BaPtSi [P213]
functional: GGA-PBE
N(E) within ~0.4 eV of EF: 0.251 states/eV per atom

1T-TiS2, neutral S antisite on the Ti site, calculated in a cell of 27 atoms
functional: r2SCAN+D3(BJ)
remark: doubtful: the average over energy may be far from the value at the Fermi level itself, and can even change the other way
N(E) within ~0.4 eV of EF: 0.097 states/eV per atom

HfTaNbC3 [I4mm], neutral Nb-site vacancy, calculated in a cell of 30 atoms
functional: GGA-PBE
N(E) within ~0.4 eV of EF: 0.254 states/eV per atom

Si7C [R3]
functional: GGA-PBE
N(E) within ~0.4 eV of EF: 0.151 states/eV per atom

HfPt3Se8 [P2/m]
functional: PBE+D3(BJ)
N(E) within ~0.4 eV of EF: 0.207 states/eV per atom

W2Ta3 [Fmmm], neutral W-site vacancy, calculated in a cell of 35 atoms
functional: GGA-PBEsol
N(E) within ~0.4 eV of EF: 0.934 states/eV per atom

PdAuSn8 [C2], In substitutional on Sn (site 1 of 2), 1 out of 24
functional: GGA-PBEsol
N(E) within ~0.4 eV of EF: 0.403 states/eV per atom

ScZrCu2 [P4/mmm], neutral Zr-site vacancy, calculated in a cell of 32 atoms
functional: GGA-PBEsol
N(E) within ~0.4 eV of EF: 0.972 states/eV per atom

Li4Mg3Cd [R-3m], Au substituting for Mg (14-fold site), 8.33% Au
functional: GGA-PBE
remark: doubtful: the cell isn't fully relaxed
N(E) within ~0.4 eV of EF: 0.357 states/eV per atom

TaMoS4 [P-6m2], neutral Ta vacancy, under +1% of biaxial strain in the (0001) plane, 24-atom cell
functional: PBE+D3(BJ)
N(E) within ~0.4 eV of EF: 0.295 states/eV per atom

NbAsP [Cm]
functional: LAK
N(E) within ~0.4 eV of EF: 0.105 states/eV per atom

MgZr3Si4 [Imm2]
functional: WC
N(E) within ~0.4 eV of EF: 0.375 states/eV per atom